hydroxylated wurtzite ZnO(10-10), with 3.0 terminal OH, 3.0 bridging OH and 3.0 H2O per nm², surface Zn atom (bonded to 3 O, and to Cl of the adsorbate; 1.6 Å below the adsorbate-free surface's top heavy atom) beside reacted MoO2Cl2 (split into ClHMoO3 (with OH from the slab, with no bond to the surface) and Cl (on Zn)), coverage 0.75 per nm² by PBEsol ΔSCF on r2SCAN+rVV10 geometries (remark: its lab check passed, but had no case like this; its calibration, in a metal, may not carry over; other products may be lower) → core-level Zn 2p3/2 binding energy (from the vacuum level of the adsorbate-free surface, calibrated to one measured line) 1026.11 eV